DFT results

[PBE0-D3(BJ)//ωB97X-D3(BJ)] gas-phase reaction Si(OCH3)3(CH2CH2CH3) + Si(O)(OSiH3)3 → Si(OCH2)(OCH3)2(CH2CH2CH3) + Si(OH)(OSiH3)3, second reactant: a molecular model of a non-bridging oxygen, which is an Si-O radical; surface modeled: silica (remark: not checked against measurements): enthalpy of reaction at 298 K = -108.2 kJ mol⁻¹